First-principles data

| Formula | Symmetry | System | Functional | Result |
|---|---|---|---|---|
| ZnZrPd2 | P63/mmc | - | LDA | volume 16 Å³/atom |
| intermetallic AuCu5Sn6 | C2/m | - | PBEsol | density of states within about 0.4 eV of the Fermi level 0.357 states/eV per atom |
| C3H5N9 | P-1 | +3% biaxial strain in the (001) plane, other dimensions held | r²SCAN+D3(BJ) | energy relative to the unstrained cell 2.715 meV/atom; mean in-plane stress, positive in tension 1.373 GPa |
| BaIr2Tl5 | Immm | at 3 GPa | r2SCAN | longest distance from Ir to its first shell of neighbours 2.885 Å; change in volume -4.891 % |
| intermetallic FeRhPd2 | P4/mmm | cell parameters taken from FeRhNi2 | r2SCAN | elastic constant C12 414.5 GPa; elastic constant C13 380.5 GPa; elastic constant C33 589.6 GPa; elastic constant C44 227.2 GPa; largest spin moment on one atom 3.227 μB; Poisson's ratio (Hill average) 0.341 |
| Ru4Si3Ge | R3 | - | HSE06 | volume 13 Å³/atom |
| Pb4SSeTe2 | Imma | sheared by +4.5% between the [010] and [001] axes | PBEsol | calculated smallest direct gap 0.153 eV |
| C2H6I5SeTa | Cmc2_1 | - | PET-OMat-S+D3(BJ) (machine-learned potential) | formation energy -0.4 eV/atom |